Calculated properties

We ran HSE06 hybrid DFT on an N vacancy near the interface of Al2O3 on Al0.25Ga0.75N(0001) (1.5 Å into the Al0.25Ga0.75N from interface 1, the Ga face, (0001), of Al0.25Ga0.75N against Al2O3, at a site bonded to 1 Al + 3 Ga) (remark: one site in one model; a metastable level; the defect moves or rebonds away from this site; not converged with the cell's size; this method missed its lab check; includes rebonding) and found that its vertical charge transition level above the Al0.25Ga0.75N VBM (charge +2 → +1) is 2.83 eV, its Franck-Condon shift in the final state of the +2 → +1 charge transition is 1.26 eV, its vertical charge transition level above the Al0.25Ga0.75N VBM (charge +1 → +2) is 0.35 eV, its Franck-Condon shift in the final state of the +1 → +2 charge transition is 1.22 eV and its configuration coordinate displacement ΔQ for the +2/+1 transition is 3.9 amu^½ Å. We ran HSE06 hybrid DFT on an N vacancy near the Si3N4/Al0.25Ga0.75N interface, polar faces of Al0.25Ga0.75N (0.8 Å into Al0.25Ga0.75N from interface 2, N-face Al0.25Ga0.75N (000-1) / Si3N4, mixed 3 Ga, 1 Si coordination) (remark: one site in one model; one charge is only metastable; not converged with the cell's size; this method missed its lab check) and found that its vertical charge transition level above the Al0.25Ga0.75N VBM (charge -2 → -3) is 4.85 eV, its Franck-Condon shift in the final state of the -2 → -3 charge transition is 0.45 eV, its vertical charge transition level above the Al0.25Ga0.75N VBM (charge -3 → -2) is 3.72 eV, its Franck-Condon shift in the final state of the -3 → -2 charge transition is 0.69 eV and its configuration coordinate displacement ΔQ for the -2/-3 transition is 2.6 amu^½ Å.